- monoclinic HfO2 in P21/c, no. 14, Al–vacancy complex (Al_{Hf}–V_{O}), on the O site with 3 Hf neighbours at a mean 2.08 Å, net spin 1 μB at charge +2 and 0 μB at charge +1, in a metastable form at charge +1: DFT-HSE06 (remark: the host also self-traps holes; from an extrapolated curve; such barriers missed their lab check, and real ones can be far lower) Marcus capture barrier (hole capture at charge +1) 0.13 eV